Computed values

* (01-12)-oriented CaHgO2 surface (R-3m): r2SCAN+rVV10 electron affinity (semilocal DFT) 2.77 eV, semilocal ionisation potential IP = E_vac − E_V 5.58 eV
* (0001)-oriented Y2SiCl2 surface (R-3m): r2SCAN+rVV10 electron affinity (semilocal DFT) 4.32 eV, semilocal ionisation potential IP = E_vac − E_V 4.37 eV
* (11-20)-oriented ZnAl10O16 surface (R3m): r2SCAN+rVV10 electron affinity (semilocal DFT) 2.05 eV, semilocal ionisation potential IP = E_vac − E_V 7.38 eV
* (010)-oriented scandium niobate surface (C2/c): DFT (r2SCAN) electron affinity (semilocal DFT) 4.45 eV, semilocal ionisation potential IP = E_vac − E_V 8.25 eV
* (11-20)-oriented ordered Ga0.5Al0.5Sb surface (R3m): r2SCAN+rVV10 electron affinity (semilocal DFT) 3.95 eV, semilocal ionisation potential IP = E_vac − E_V 4.81 eV
* (100)-oriented CuInGeS4 surface (I-4): r2SCAN+rVV10 electron affinity (semilocal DFT) 4.64 eV, semilocal ionisation potential IP = E_vac − E_V 6.36 eV
* (001)-oriented HoAgTe2 surface (P-421m): DFT (r2SCAN) (remark: 4f levels left out) electron affinity (semilocal DFT) 3.86 eV, semilocal ionisation potential IP = E_vac − E_V 4.98 eV
* (001)-oriented La7Ta3W4O30 surface (P-1): r2SCAN+rVV10 electron affinity (semilocal DFT) 3.32 eV, semilocal ionisation potential IP = E_vac − E_V 7.18 eV